1. FrO$_2$PtRb$_2$ (space group #58): r2SCAN+rVV10 volume per atom 26.5 Å³ per atom
2. C$_{11}$H$_{16}$N$_2$O$_3$ (space group #2): r2SCAN+rVV10 shifted to the HSE06 gap n(0) 1.72, ε$_{inf}$ 2.97, 589 nm refractive index 1.76, Δn (long-wavelength limit) 0.290, birefringence Δn at 589 nm 0.344, Abbe coefficient 23